{"formula": "hexagonal lanthanum(III) oxide", "sg": "P-3m1, no. 164", "case": "Zr_La-Al_La pair", "xc": "DFT-HSE06", "transition level above valence band (+1/-1) [eV]": 4.67, "transition level below conduction band (+1/-1) [eV]": 0.64}